Simulation summary

Formula  System  Theory  d_reactant(W-O), leaving ligand [Å]  sum of Wiberg-Mayer bond orders to the leaving ligand  Inverse compliance constant of the breaking bond [N/m]  Bader fragment charge of the leaving ligand before dissociation [e]  Electronic dissociation energy with fragments kept at their geometries in the reactant [kJ/mol]
the gas-phase reaction WCl5(OH) → WCl5 + OH  -  PBE0-D3(BJ)  1.848  1.06  384  -0.43  394
gas-phase reaction WF6(thf) → WF6 + THF  thf: tetrahydrofuran  PBE0-D3(BJ)  2.253  0.32  82  0.14  127
gas-phase reaction WO2Br2 → WOBr2 + O  -  PBE0-D3(BJ)  1.686  1.85  932  -0.84  714
gas-phase reaction WCl3(OiPr)3 → WCl3(OiPr)2 + OiPr  -  PBE0-D3(BJ)  1.840  1.04  425  -0.42  435
gas-phase reaction WF5(OSiMe3) → WF5 + OSiMe3  -  PBE0-D3(BJ)  1.807  1.14  581  -0.38  572
gas-phase reaction WCl(OH)5 → WCl(OH)4 + OH  -  PBE0-D3(BJ)  1.928  0.82  297  -0.58  451
gas-phase reaction WOCl4(thf) → WOCl4 + THF  thf: tetrahydrofuran  PBE0-D3(BJ)  2.365  0.21  63  0.05  108